DFT results

In-deficient site (V_In) with 3 H added, close to the a-HfO2/a-In2O3 interface, d_int = 3.0 Å (in a-In2O3, from interface #1) by r2SCAN meta-GGA (remark: one site in one model; a metastable level in HSE06; the glass itself may hold the carrier; includes a wider rearrangement of the stack; an unsure charge correction; the same calculation in HSE06 missed its lab check) => trap energy ET − EV for the +6/+4 transition, with respect to the a-In2O3 valence band 1.03 eV